DFT results

With RPA@r²SCAN, we obtain for lithium gallium selenide (space group P$\bar{4}$m2) a formation enthalpy of -1.05 eV atom⁻¹.
With DFT-r2SCAN, we obtain for Ca2RuAu3O6 (space group C2/m) a formation enthalpy of -1.53 eV atom⁻¹.
Calculations on TiTaO$_4$ (space group P2/c) with optPBE-vdW (remark: doubtful: it includes the strain energy of another functional's geometry) yield a formation enthalpy of -3.10 eV atom⁻¹.
Calculations on Ca$_5$Cd$_4$Al (space group P4/mmm) with DFT-HSE06 yield a formation enthalpy of -0.30 eV atom⁻¹.
Calculations on MgHf$_2$Ni$_4$Al (space group P$\bar{3}$1m) with DFT-r2SCAN yield a formation enthalpy of -0.47 eV atom⁻¹.
Calculations on VMn$_2$ (space group Fd$\bar{3}$m) with DFT-r2SCAN yield a formation enthalpy of 0.20 eV atom⁻¹.
With DFT-PBEsol, we obtain for HfZr$_2$C$_2$ (space group P3m1) a formation enthalpy of -0.79 eV atom⁻¹.
With BEEF-vdW, we obtain for CrPt3Se8 (space group C2/m) (remark: doubtful: it includes the strain energy of another functional's geometry) a formation enthalpy of -0.34 eV atom⁻¹.
Calculations on SrAu$_4$Bi$_4$ (space group I4/m) with PBEsol+D3(BJ) (remark: doubtful: it includes the strain energy of another functional's geometry) yield a formation enthalpy of -0.24 eV atom⁻¹.
With LAK, we obtain for HfTaMo$_2$Ge$_2$ (space group P4mm) a formation enthalpy of -0.28 eV atom⁻¹.
With DFT-HSE06, we obtain for Au$_8$Li (space group I4/mmm) a formation enthalpy of -0.15 eV atom⁻¹.
Calculations on diniobium nitride (space group I4$_1$/amd) with vdW-DF-cx (remark: doubtful: it includes the strain energy of another functional's geometry) yield a formation enthalpy of -1.14 eV atom⁻¹. When Nb2N (phase not stated) is measured, the formation enthalpy is -0.884 eV/atom.
Calculations on C8H7SbO2 (space group P21) with r²SCAN+D3(BJ) yield a formation enthalpy of -0.09 eV atom⁻¹.
Calculations on Zr$_3$TaSe$_8$ (space group R$\bar{3}$m) with rVV10 yield a formation enthalpy of -1.14 eV atom⁻¹.
With DFT-PBEsol, we obtain for BaYLiTe$_3$ (space group P2$_1$/m) a formation enthalpy of -1.47 eV atom⁻¹.
Calculations on YBiO$_4$ (space group I4$_1$/amd) with DFT-r2SCAN yield a formation enthalpy of -2.05 eV atom⁻¹.
With RPA@r²SCAN, we obtain for CuScS$_2$ (space group P$\bar{4}$m2) a formation enthalpy of -1.37 eV atom⁻¹.
With PBEsol+SOC, we obtain for LiZr$_2$Mo (space group P4/mmm) (remark: doubtful: it includes the strain energy of another functional's geometry) a formation enthalpy of 0.11 eV atom⁻¹.
Calculations on CoNi$_2$In (space group I$\bar{4}$m2) with r²SCAN+rVV10 (remark: doubtful: it includes the strain energy of another functional's geometry) yield a formation enthalpy of 0.08 eV atom⁻¹.
Calculations on PtAu (space group R$\bar{3}$m) with AM05 yield a formation enthalpy of 0.03 eV atom⁻¹.
With r²SCAN+D3(BJ), we obtain for Sr2UCdO6 (space group Fm-3m) a formation enthalpy of -2.87 eV atom⁻¹.
Calculations on ZrTi$_2$Ta$_6$ (space group C2/m) with DFT-HSE06 yield a formation enthalpy of 0.11 eV atom⁻¹.
With r²SCAN+rVV10, we obtain for Co2Ni2CuRu2 (space group Pm) (remark: doubtful: it includes the strain energy of another functional's geometry) a formation enthalpy of 0.19 eV atom⁻¹.
With DFT-PBEsol, we obtain for Ti$_6$IrCo (space group I4/mmm) a formation enthalpy of -0.36 eV atom⁻¹.
With r²SCAN+rVV10, we obtain for W$_2$SSe$_3$ (space group Pmm2) a formation enthalpy of -0.69 eV atom⁻¹.
Calculations on Mg6ZnGa2 (space group P-62m) with MS2 (remark: doubtful: it includes the strain energy of another functional's geometry) yield a formation enthalpy of -0.10 eV atom⁻¹.
Calculations on GeSi$_8$C (space group R3m) with SCAN (remark: doubtful: it includes the strain energy of another functional's geometry) yield a formation enthalpy of 0.20 eV atom⁻¹.
With WC, we obtain for Zn$_2$SnSiBi$_4$ (space group I$\bar{4}$) a formation enthalpy of 0.25 eV atom⁻¹.
With DFT-HSE06, we obtain for GeSi$_6$C (space group R3m) (remark: doubtful: it includes the strain energy of another functional's geometry) a formation enthalpy of 0.25 eV atom⁻¹.
Calculations on B19 VPt with RPA@r²SCAN yield a formation enthalpy of -0.64 eV atom⁻¹.
Calculations on In$_4$SbAs$_3$Sn$_4$S$_4$ (space group R3m) with DFT-HSE06 (remark: doubtful: it includes the strain energy of another functional's geometry) yield a formation enthalpy of -0.22 eV atom⁻¹.
With DFT-r2SCAN, we obtain for In3Ga2P2As3 (space group Imm2) a formation enthalpy of -0.39 eV atom⁻¹.